crystal; system; functional; remark; result
Al2SiO5/GaN(0001) interface with a nearby oxygen vacancy; 4.0 Å into the amorphous Al2SiO5 from interface 1, the Ga face, (0001), of GaN against Al2SiO5, at a site bonded to 2 Al + 1 Si; HISS; "one site in one model; a metastable level in HSE06; a nearby site is lower; a lower state of another sort isn't counted; includes a wider rearrangement of the stack; a lower structure may be missing; the same calculation in HSE06 missed its lab check"; +2/+1 CTL relative to the GaN VBM 3.94 eV
Al2O3/GaN(0001) interface with a nearby oxygen vacancy; 1.1 Å into the amorphous Al2O3 from interface 1, the Ga face, (0001), of GaN against Al2O3; r2SCAN meta-GGA; "one site in one model; a metastable level in HSE06; includes a wider rearrangement of the stack; the same calculation in HSE06 missed its lab check"; +1/0 CTL relative to the GaN VBM 1.76 eV
a Ga dangling bond (backed by three N) with added NH2 near the interface of SiO2 on the polar faces of GaN; 0.6 Å into the GaN from interface 1, the Ga face, (0001), of GaN against SiO2; HSE06 hybrid DFT; "one site in one model; a metastable level; a lower structure may be missing; the passivant also bonds to other atoms; its depth differs with its charge; this method missed its lab check"; "+2/+1 CTL relative to the GaN VBM 1.12 eV; +1/0 CTL relative to the GaN VBM 0.21 eV"
Ga_Si substitutional defect near the Si3N4/GaN interface, polar-face model; 4.0 Å into the amorphous Si3N4 from interface 1, the Ga face, (0001), of GaN against Si3N4, at a site bonded to 4 N; HSE06 hybrid DFT; "one site in one model; its rebonding leaves an atom further out short of a bond; involves a charge at which the stack's own anions bond to each other; this method missed its lab check"; "+1/-1 CTL relative to the GaN VBM 1.03 eV; trap level (+1/-1) below E_C of GaN 2.18 eV; +1/-1 CTL referenced to the VBM of amorphous Si3N4 0.61 eV; E_CBM(a-Si3N4) − ε(+1/-1) 3.83 eV"
interstitial H near the interface of HfO2 on GaN(0001); 1.0 Å into the amorphous HfO2 from interface 1, the Ga face, (0001), of GaN against HfO2, bonded to 1 O at charge +1, bonded to 2 Hf at charge -1; r2SCAN meta-GGA; "one site in one model; a metastable level in HSE06; the H stays a proton, with its electrons on the stack's own atoms; not converged with the cell's size; the same calculation in HSE06 missed its lab check"; 0/-1 CTL relative to the GaN VBM 0.77 eV
N vacancy with added 2 H near the interface of pseudomorphic Al0.25Ga0.75N on GaN(0001); 1.6 Å into the GaN from interface 1, the Ga face, (0001), of GaN against Al0.25Ga0.75N; TASK; "one site in one model; the passivant doesn't stay bonded at the defect; its depth differs with its charge; the same calculation in HSE06 missed its lab check"; +3/+1 CTL relative to the GaN VBM 0.51 eV